Task: estimate the r2SCAN meta-GGA result for Cu2CaK2Ge2Se6 (space group No. 5).
Answer: V/N 27.4 A^3/atom

Task: estimate the DFT (PBEsol) result for TlW6Ta13 (space group No. 129).
Answer: V/N 17.4 A^3/atom